Calculated properties

binary-encounter-Bethe (BEB) theory on G0W0 levels//ωB97X-D3(BJ) predicts that gaseous ZrCpCl (name: chloro(cyclopentadienyl)zirconium) (remark: not checked against measurements) has a total ionisation cross section σ_ion for 8 eV electrons of 0.567 Å², a total ionisation cross section σ_ion for 10 eV electrons of 1.42 Å², a total ionisation cross section σ_ion for 12 eV electrons of 2.90 Å², a total ionisation cross section σ_ion for 15 eV electrons of 5.74 Å², a total ionisation cross section σ_ion for 20 eV electrons of 10.3 Å² and a total ionisation cross section σ_ion for 30 eV electrons of 16.3 Å².

binary-encounter-Bethe (BEB) theory on G0W0 levels//ωB97X-D3(BJ) predicts that gaseous LaH(iPr)2 (name: hydridodiisopropyllanthanum) (remark: not checked against measurements) has a total ionisation cross section σ_ion for 8 eV electrons of 0.321 Å², a total ionisation cross section σ_ion for 10 eV electrons of 2.10 Å², a total ionisation cross section σ_ion for 12 eV electrons of 3.71 Å², a total ionisation cross section σ_ion for 15 eV electrons of 6.82 Å², a total ionisation cross section σ_ion for 20 eV electrons of 12.6 Å² and a total ionisation cross section σ_ion for 30 eV electrons of 20.2 Å².

binary-encounter-Bethe (BEB) theory on G0W0 levels//ωB97X-D3(BJ) predicts that gaseous Mn(CO)5 (name: pentacarbonylmanganese) (remark: not checked against measurements) has a total ionisation cross section σ_ion for 8 eV electrons of 0.0304 Å², a total ionisation cross section σ_ion for 10 eV electrons of 0.423 Å², a total ionisation cross section σ_ion for 12 eV electrons of 0.968 Å², a total ionisation cross section σ_ion for 15 eV electrons of 1.73 Å², a total ionisation cross section σ_ion for 20 eV electrons of 4.70 Å² and a total ionisation cross section σ_ion for 30 eV electrons of 10.5 Å².

binary-encounter-Bethe (BEB) theory on G0W0 levels//ωB97X-D3(BJ) gives gaseous Sc(NEtMe)2(OH) (name: bis(ethylmethylamido)(hydroxo)scandium) (remark: not checked against measurements) a total ionisation cross section σ_ion for 8 eV electrons of 0.0342 Å², a total ionisation cross section σ_ion for 10 eV electrons of 0.822 Å², a total ionisation cross section σ_ion for 12 eV electrons of 1.99 Å², a total ionisation cross section σ_ion for 15 eV electrons of 5.09 Å², a total ionisation cross section σ_ion for 20 eV electrons of 11.6 Å² and a total ionisation cross section σ_ion for 30 eV electrons of 20.8 Å².

binary-encounter-Bethe (BEB) theory on G0W0 levels//ωB97X-D3(BJ) gives gaseous IrCp(PMe3) (name: (cyclopentadienyl)(trimethylphosphine)iridium) (remark: not checked against measurements) a total ionisation cross section σ_ion for 8 eV electrons of 1.07 Å², a total ionisation cross section σ_ion for 10 eV electrons of 3.13 Å², a total ionisation cross section σ_ion for 12 eV electrons of 5.45 Å², a total ionisation cross section σ_ion for 15 eV electrons of 9.68 Å², a total ionisation cross section σ_ion for 20 eV electrons of 17.4 Å² and a total ionisation cross section σ_ion for 30 eV electrons of 27.7 Å².

binary-encounter-Bethe (BEB) theory on Hartree-Fock orbitals with an ωB97M-V threshold gives gaseous MgCp(NHtBu) (name: (tert-butylamido)(cyclopentadienyl)magnesium) (remark: not checked against measurements) a total ionisation cross section σ_ion for 8 eV electrons of 0.129 Å², a total ionisation cross section σ_ion for 10 eV electrons of 0.989 Å², a total ionisation cross section σ_ion for 12 eV electrons of 2.21 Å², a total ionisation cross section σ_ion for 15 eV electrons of 4.59 Å², a total ionisation cross section σ_ion for 20 eV electrons of 10.2 Å² and a total ionisation cross section σ_ion for 30 eV electrons of 18.5 Å².

binary-encounter-Bethe (BEB) theory on G0W0 levels//ωB97X-D3(BJ) predicts that gaseous GeBr (name: bromogermylidyne radical) (remark: not checked against measurements) has a total ionisation cross section σ_ion for 8 eV electrons of 0.129 Å², a total ionisation cross section σ_ion for 10 eV electrons of 0.575 Å², a total ionisation cross section σ_ion for 12 eV electrons of 1.33 Å², a total ionisation cross section σ_ion for 15 eV electrons of 3.01 Å², a total ionisation cross section σ_ion for 20 eV electrons of 5.22 Å² and a total ionisation cross section σ_ion for 30 eV electrons of 7.61 Å².

binary-encounter-Bethe (BEB) theory on G0W0 levels//ωB97X-D3(BJ) gives gaseous OsMe2 (name: dimethylosmium) (remark: not checked against measurements) a total ionisation cross section σ_ion for 8 eV electrons of 0.181 Å², a total ionisation cross section σ_ion for 10 eV electrons of 1.12 Å², a total ionisation cross section σ_ion for 12 eV electrons of 2.27 Å², a total ionisation cross section σ_ion for 15 eV electrons of 4.24 Å², a total ionisation cross section σ_ion for 20 eV electrons of 7.60 Å² and a total ionisation cross section σ_ion for 30 eV electrons of 11.7 Å².

binary-encounter-Bethe (BEB) theory on Hartree-Fock orbitals with an ωB97M-V threshold gives gaseous Co(acac)(C4H6) (name: (acetylacetonato)(butadiene)cobalt) (remark: not checked against measurements; spin-contaminated) a total ionisation cross section σ_ion for 8 eV electrons of 0.164 Å², a total ionisation cross section σ_ion for 10 eV electrons of 0.845 Å², a total ionisation cross section σ_ion for 12 eV electrons of 1.76 Å², a total ionisation cross section σ_ion for 15 eV electrons of 3.59 Å², a total ionisation cross section σ_ion for 20 eV electrons of 8.25 Å² and a total ionisation cross section σ_ion for 30 eV electrons of 16.0 Å².

binary-encounter-Bethe (BEB) theory on Hartree-Fock orbitals with an ωB97M-V threshold predicts that gaseous Ge(hmds)2 (name: bis(bis(trimethylsilyl)amido)germanium) (remark: not checked against measurements) has a total ionisation cross section σ_ion for 8 eV electrons of 0.0536 Å², a total ionisation cross section σ_ion for 10 eV electrons of 0.584 Å², a total ionisation cross section σ_ion for 12 eV electrons of 1.72 Å², a total ionisation cross section σ_ion for 15 eV electrons of 5.95 Å², a total ionisation cross section σ_ion for 20 eV electrons of 18.5 Å² and a total ionisation cross section σ_ion for 30 eV electrons of 36.3 Å².

binary-encounter-Bethe (BEB) theory on Hartree-Fock orbitals with an ωB97M-V threshold gives gaseous FeCpH(CO) (name: carbonyl(cyclopentadienyl)hydridoiron) (remark: not checked against measurements) a total ionisation cross section σ_ion for 8 eV electrons of 0.00854 Å² and a total ionisation cross section σ_ion for 12 eV electrons of 1.32 Å².

binary-encounter-Bethe (BEB) theory on G0W0 levels//ωB97X-D3(BJ) gives gaseous ZrMeF (name: fluoro(methyl)zirconium) (remark: not checked against measurements; a ground state's spin is unsure) a total ionisation cross section σ_ion for 8 eV electrons of 0.376 Å², a total ionisation cross section σ_ion for 10 eV electrons of 1.12 Å², a total ionisation cross section σ_ion for 12 eV electrons of 1.98 Å², a total ionisation cross section σ_ion for 15 eV electrons of 3.23 Å², a total ionisation cross section σ_ion for 20 eV electrons of 5.46 Å² and a total ionisation cross section σ_ion for 30 eV electrons of 8.13 Å².

binary-encounter-Bethe (BEB) theory on G0W0 levels//ωB97X-D3(BJ) predicts that gaseous W(CO)5(NMe3) (name: pentacarbonyl(trimethylamine)tungsten) (remark: not checked against measurements) has a total ionisation cross section σ_ion for 8 eV electrons of 0.346 Å², a total ionisation cross section σ_ion for 10 eV electrons of 1.67 Å², a total ionisation cross section σ_ion for 12 eV electrons of 2.92 Å², a total ionisation cross section σ_ion for 15 eV electrons of 5.01 Å², a total ionisation cross section σ_ion for 20 eV electrons of 11.5 Å² and a total ionisation cross section σ_ion for 30 eV electrons of 21.6 Å².

binary-encounter-Bethe (BEB) theory on G0W0 levels//ωB97X-D3(BJ) predicts that gaseous iPr (name: isopropyl radical) (remark: not checked against measurements) has a total ionisation cross section σ_ion for 8 eV electrons of 0.0141 Å², a total ionisation cross section σ_ion for 10 eV electrons of 0.245 Å², a total ionisation cross section σ_ion for 12 eV electrons of 0.459 Å², a total ionisation cross section σ_ion for 15 eV electrons of 1.16 Å², a total ionisation cross section σ_ion for 20 eV electrons of 3.20 Å² and a total ionisation cross section σ_ion for 30 eV electrons of 6.21 Å².

binary-encounter-Bethe (BEB) theory on G0W0 levels//ωB97X-D3(BJ) gives gaseous CuCp(OH2) (name: aqua(cyclopentadienyl)copper) (remark: not checked against measurements) a total ionisation cross section σ_ion for 8 eV electrons of 0.298 Å², a total ionisation cross section σ_ion for 10 eV electrons of 1.04 Å², a total ionisation cross section σ_ion for 12 eV electrons of 1.93 Å², a total ionisation cross section σ_ion for 15 eV electrons of 3.97 Å², a total ionisation cross section σ_ion for 20 eV electrons of 7.57 Å² and a total ionisation cross section σ_ion for 30 eV electrons of 13.1 Å².

binary-encounter-Bethe (BEB) theory on Hartree-Fock orbitals with an ωB97M-V threshold predicts that gaseous Ir(acac)2 (name: bis(acetylacetonato)iridium) (remark: not checked against measurements) has a total ionisation cross section σ_ion for 8 eV electrons of 0.0988 Å², a total ionisation cross section σ_ion for 10 eV electrons of 0.719 Å² and a total ionisation cross section σ_ion for 12 eV electrons of 2.05 Å².

binary-encounter-Bethe (BEB) theory on Hartree-Fock orbitals with an ωB97M-V threshold predicts that gaseous CoH(CO)3 (name: tricarbonylhydridocobalt) (remark: not checked against measurements; its ionization threshold is unsure) has a total ionisation cross section σ_ion for 8 eV electrons of 0.0365 Å², a total ionisation cross section σ_ion for 10 eV electrons of 0.191 Å², a total ionisation cross section σ_ion for 12 eV electrons of 0.461 Å², a total ionisation cross section σ_ion for 15 eV electrons of 1.07 Å² and a total ionisation cross section σ_ion for 20 eV electrons of 2.41 Å².

binary-encounter-Bethe (BEB) theory on Hartree-Fock orbitals with an ωB97M-V threshold predicts that gaseous Mo(NtBu)2(NMe2) (name: bis(tert-butylimido)(dimethylamido)molybdenum) (remark: not checked against measurements) has a total ionisation cross section σ_ion for 8 eV electrons of 0.197 Å², a total ionisation cross section σ_ion for 10 eV electrons of 0.839 Å² and a total ionisation cross section σ_ion for 12 eV electrons of 1.95 Å².

binary-encounter-Bethe (BEB) theory on G0W0 levels//ωB97X-D3(BJ) predicts that gaseous MnBr (name: manganese monobromide) (remark: not checked against measurements) has a total ionisation cross section σ_ion for 8 eV electrons of 0.00923 Å², a total ionisation cross section σ_ion for 10 eV electrons of 0.341 Å², a total ionisation cross section σ_ion for 12 eV electrons of 1.25 Å², a total ionisation cross section σ_ion for 15 eV electrons of 2.80 Å², a total ionisation cross section σ_ion for 20 eV electrons of 4.84 Å² and a total ionisation cross section σ_ion for 30 eV electrons of 7.12 Å².

binary-encounter-Bethe (BEB) theory on G0W0 levels//ωB97X-D3(BJ) predicts that gaseous HfCl2(OiPr) (name: dichloro(isopropoxo)hafnium) (remark: not checked against measurements) has a total ionisation cross section σ_ion for 8 eV electrons of 0.119 Å², a total ionisation cross section σ_ion for 10 eV electrons of 0.452 Å², a total ionisation cross section σ_ion for 12 eV electrons of 0.877 Å², a total ionisation cross section σ_ion for 15 eV electrons of 3.48 Å², a total ionisation cross section σ_ion for 20 eV electrons of 8.50 Å² and a total ionisation cross section σ_ion for 30 eV electrons of 15.3 Å².

binary-encounter-Bethe (BEB) theory on Hartree-Fock orbitals with an ωB97M-V threshold predicts that gaseous Cu(acac)(SMe2) (name: (acetylacetonato)(dimethyl sulfide)copper) (remark: not checked against measurements; its ionization threshold is unsure) has a total ionisation cross section σ_ion for 8 eV electrons of 0.0659 Å² and a total ionisation cross section σ_ion for 10 eV electrons of 0.605 Å².

binary-encounter-Bethe (BEB) theory on Hartree-Fock orbitals with an ωB97M-V threshold predicts that gaseous CoCp(NH3) (name: ammine(cyclopentadienyl)cobalt) (remark: not checked against measurements) has a total ionisation cross section σ_ion for 8 eV electrons of 0.477 Å², a total ionisation cross section σ_ion for 10 eV electrons of 1.46 Å² and a total ionisation cross section σ_ion for 12 eV electrons of 2.41 Å².

binary-encounter-Bethe (BEB) theory on G0W0 levels//ωB97X-D3(BJ) gives gaseous TiCp (name: (cyclopentadienyl)titanium) (remark: not checked against measurements; a ground state's spin is unsure) a total ionisation cross section σ_ion for 8 eV electrons of 1.02 Å², a total ionisation cross section σ_ion for 10 eV electrons of 2.17 Å², a total ionisation cross section σ_ion for 12 eV electrons of 3.52 Å², a total ionisation cross section σ_ion for 15 eV electrons of 5.49 Å², a total ionisation cross section σ_ion for 20 eV electrons of 8.80 Å² and a total ionisation cross section σ_ion for 30 eV electrons of 13.2 Å².

binary-encounter-Bethe (BEB) theory on G0W0 levels//ωB97X-D3(BJ) gives gaseous Rh(iPr-amd)(C2H4) (name: (N,N'-diisopropylacetamidinato)(ethylene)rhodium) (remark: not checked against measurements) a total ionisation cross section σ_ion for 8 eV electrons of 0.524 Å², a total ionisation cross section σ_ion for 10 eV electrons of 2.13 Å², a total ionisation cross section σ_ion for 12 eV electrons of 4.12 Å², a total ionisation cross section σ_ion for 15 eV electrons of 8.70 Å², a total ionisation cross section σ_ion for 20 eV electrons of 17.8 Å² and a total ionisation cross section σ_ion for 30 eV electrons of 30.6 Å².